PBE gives ScMn5Sn2C2 (I4/mmm) (remark: doubtful) a density of states within about 0.2 eV of the Fermi level of 0.793 states/eV per atom.
revTPSS predicts that TiMoRu3Co3 (P-4m2) has a density of states within about 0.2 eV of the Fermi level of 1.000 states/eV per atom.